DFT results

- geversite (platinum diantimonide), element: Sb: r2SCAN+rVV10, harmonic one-dimensional root-mean-square displacement of antimony at 298 K from dispersion-corrected r2SCAN 0.066 Å